## H_i point defect near the interface of a-ZrO2 on a-Al2O3, distance to interface 2 = 4.2 Å, in a-ZrO2, CN(O) = 1 at q = +1, CN(Zr) = 2 at q = -2
HSE06 results
remark: one site in one model; shallow levels aren't counted
stable charge state at the VBM of amorphous ZrO2: 1 e
defect charge state with the Fermi level at the conduction band edge of amorphous ZrO2: -2 e